compound & case & theory & remark & result \\
\hline
pristine C54 TiSi$_{2}$(001) & surface Ti atom (bonded to H and 8 Si; level with the adsorbate-free surface's top heavy atom) beside reacted Ta(NtBu)(NEt2)3 (split into C12H29N3Ta (on Si and Ti) and C4H10N (on Si and Ti)), adsorption density 0.64 nm⁻² & r2SCAN ΔSCF on r2SCAN+rVV10 geometries & its lab check passed, but had no case like this; the thin slab distorts; the surface is metastable, as it has a lower form; other products may be lower & core-level Ti 2p3/2 binding-energy shift (relative to the substrate's own line) 0.45 eV; initial-state part of the Ti 2p3/2 shift (relative to the substrate's own line) 0.78 eV; final-state (screening) part of the Ti 2p3/2 shift (relative to the substrate's own line) -0.33 eV \\
clean TiN(100) & surface Ti atom (bonded to 5 N, and to Cl of the adsorbate; 0.1 Å below the adsorbate-free surface's top heavy atom) beside intact adsorbed AlMe2Cl, adsorption density 0.86 nm⁻² & RPBE ΔSCF on r2SCAN+rVV10 geometries & its lab check passed, but had no case like this & core-level Ti 2p3/2 binding-energy shift (relative to the substrate's own line) 0.06 eV \\
clean RuAl(110) & Ti atom (in Br3Ti; bonded to 3 Br, and to Ru and 2 Al of the surface) of reacted TiBr4 (split into Br3Ti (on Al and Ru) and Br (on Ru)), adsorption density 1.00 nm⁻² & r2SCAN ΔSCF on r2SCAN+rVV10 geometries & not checked against measurements; other products may be lower; less sure for a transition metal in a compound & core-level Ti 2p3/2 binding-energy shift (relative to Ti bonded to 4 Br in gaseous TiBr4, after adding the adsorbate-free surface's work function) -4.83 eV; initial-state part of the Ti 2p3/2 shift (relative to Ti bonded to 4 Br in gaseous TiBr4, after adding the adsorbate-free surface's work function) -1.80 eV; final-state (screening) part of the Ti 2p3/2 shift (relative to Ti bonded to 4 Br in gaseous TiBr4, after adding the adsorbate-free surface's work function) -3.03 eV \\
surface-hydroxylated (0001) α-Al$_{2}$O$_{3}$ (areal density of bridging OH = 15.3 nm⁻²) & Ti atom (bonded to 4 I, and to 3 O of the surface) of intact adsorbed TiI4, adsorption density 0.73 nm⁻² & HSE06 ΔSCF on r2SCAN+rVV10 geometries & not checked against measurements; less sure, as electrons probably drifted into a level that the hole pulls down; less sure for a transition metal in a compound & core-level Ti 2p3/2 binding-energy shift (relative to Ti bonded to 4 I in gaseous titanium tetraiodide) -1.81 eV \\
surface-hydroxylated anatase TiO$_{2}$(001) (4.7 OH_t/nm²) & surface Ti atom (bonded to 6 O; 1.5 Å below the adsorbate-free surface's top heavy atom) beside the adsorbed product of the step O-H* + MoO2Cl2 → O-MoO2Cl* + HCl, adsorption density 0.78 nm⁻² & HSE06 ΔSCF on r2SCAN+rVV10 geometries & its lab check passed, but had no case like this; the real surface's full reconstruction is left out; the product may have lower forms; less sure for a transition metal in a compound & core-level Ti 2p3/2 binding-energy shift (relative to the substrate's own line) -0.12 eV \\
clean monoclinic HfO$_{2}$(001) surface & Ti atom (in Cl3Ti; bonded to 3 Cl, and to 2 O of the surface) of reacted TiCl4 (split into Cl3Ti (on Hf and O) and Cl (on Hf)), adsorption density 0.95 nm⁻² & PBEsol ΔSCF on r2SCAN+rVV10 geometries & not checked against measurements; the surface is metastable, as it has a lower form; other products may be lower; less sure, as electrons probably drifted into a level that the hole pulls down; less sure for a transition metal in a compound & core-level Ti 2p3/2 binding-energy shift (relative to Ti bonded to 4 Cl in gaseous TiCl4) -1.62 eV \\
clean NiAl(110) & Ti atom (bonded to 4 Cl, and to Ni of the surface) of intact adsorbed TiCl4, adsorption density 1.08 nm⁻² & PBEsol ΔSCF on r2SCAN+rVV10 geometries & not checked against measurements; less sure for a transition metal in a compound & core-level Ti 2p3/2 binding-energy shift (relative to Ti bonded to 4 Cl in gaseous TiCl4, after adding the adsorbate-free surface's work function) -4.76 eV \\
bare Ru(0001) & Ti atom (in ClTi; bonded to Cl, and to 3 Ru of the surface) of the adsorbed product of the step TiCl2* → TiCl* + Cl* (earlier: TiCl4 dissociates at its bond to Cl, then the fragment gives Cl to the face), coverage 0.99 per nm² & RPBE ΔSCF on r2SCAN+rVV10 geometries & not checked against measurements; the product may have lower forms; less sure for a transition metal in a compound & core-level Ti 2p3/2 binding-energy shift (relative to Ti bonded to 4 Cl in gaseous TiCl4, after adding the adsorbate-free surface's work function) -5.57 eV \\